Computed values

In2BPSb2 [P3m1], (11-20) surface, 4.2 Å film
functional: PBE+D3(BJ)
EA: 3.8 eV

ordered SnS0.5Se0.5 [#166], (11-20) facet, 8.3 Å film
functional: DFT-PBEsol
EA: 3.8 eV

AgBiAsI [R3m], (11-20) surface, 12.5 Å film
functional: DFT-r2SCAN
remark: doubtful: the cells may differ in a second way, such as a distortion that only some of them made, so their differences needn't come from the stated change
EA: 3.9 eV

ordered Hf0.5Zr0.5O2 [#7], (010) facet, 10.1 Å film
functional: DFT-PBEsol
EA: 3.6 eV